First-principles data

r2SCAN predicts that Na1 Sb1 Sn1 Zn1 in P21 has a density of 5.11 g/cm³, an energy above competing phases of 57 meV/atom and a cohesive energy of 2.35 eV/atom.
r2SCAN+U gives Cu1 O4 Ti1 Zn1 in Imma a density of 5.30 g/cm³ and an energy above competing phases of 27 meV/atom.
BSE on r2SCAN predicts that OF (oxygen monofluoride) in C2 has a linear dichroism of the O K edge of 11.62 Mb and a depth of the O K edge's first peak under the conduction band by the Bethe-Salpeter equation of 7.0 eV.
r2SCAN+rVV10 predicts that PHF4 (tetrafluorophosphorane) in P212121 has a volume of 12 Å³/atom.
r2SCAN+rVV10 predicts that the (321) surface of Nb5GeSb2 in I4/mcm has a work function of 4.6 eV.
r2SCAN gives C4 N1 Nb5 in I4/m a formation energy of -0.8 eV/atom.
r2SCAN predicts that C1 Ca1 N2 Nb2 in P63/mmc has a bulk modulus of 232 GPa.
r2SCAN predicts that ordered Ge0.5Si0.5As in Cm has an electronic permittivity by r2SCAN of 4.89.
r2SCAN+rVV10 gives Cu4WO5 in I-4 a volume of 13 Å³/atom.
r2SCAN+rVV10 predicts that Co5 Ge5 Li3 Ta2 Ti3 in C2 has a bulk modulus of 173 GPa.
r2SCAN gives Cs1 Hg1 Sb1 Te3 in P21/m a bulk modulus of 13 GPa.
r2SCAN+rVV10, from the optical spectrum gives TmS2 (thulium disulfide) in P4/nmm a plasma energy of the free electrons of 5.67 eV.
r2SCAN gives Al4 Be16 Rh3 Ru1 in R3m a phonon-limited resistivity at 300 K of 20 μΩ cm.
HSE06 gives La1 Pt1 Rh3 Sb1 Te3 Y3 in R3m a theoretical band gap of 0.8 eV.
HSE06 gives Cu2TiSe3 in C2/m a theoretical band gap of 1.0 eV.
r2SCAN gives the (311) facet of ZnCo2O4 (zinc cobaltite) in Fd-3m (nonmagnetic calculation) a surface energy of 2.3 J/m2.
r2SCAN+U predicts that Ga2O3 (gallium sesquioxide) in Immm has a density of 6.09 g/cm³. In experiments on Ga2O3 (α (corundum), R-3c), the density is 6.4762 g/cm³ (297 K, X-ray density).
r2SCAN+U predicts that Fe2AlSb3O12 in Cmmm has a formation energy of -1.9 eV/atom.
r2SCAN+rVV10 gives Bi1 Se2 Ti1 in R-3m a formation energy of -0.9 eV/atom.
Boltzmann equation in r2SCAN+rVV10 gives 2H-WS2 in P63/mmc (temperature: 300) a mean width of the phonons, as a share of their frequency, at 300 K by the Boltzmann equation in r2SCAN of 0.13 % and a share of the lattice thermal conductivity that is tunnelling between modes at 300 K by the Boltzmann equation in r2SCAN of 0.02 %.
r2SCAN predicts that N3 O1 Ti4 in Pm-3m has a least plasma energy over polarisations of 7.65 eV, a ratio of the second-greatest to the greatest of the three principal plasma energies of 1, a share of sunlight that a flat surface absorbs of 18 %, a transmittance of daylight through a film 200 nm thick of 0.00 %, a plasmonic quality −ε1/ε2 at 555 nm of 2.69 and a reflectance at 555 nm of 81 %.
r2SCAN predicts that H6 Ni1 Pd1 Sr2 in Fm-3m has a shear modulus of 31 GPa and a Young's modulus of 82 GPa.
r2SCAN gives Cl1 F1 Ni2 O3 Se1 in P212121 a volume of 13 Å³/atom.
r2SCAN predicts that Fe2Ir3Sn in Cmmm has a theoretical band gap of 0.0 eV.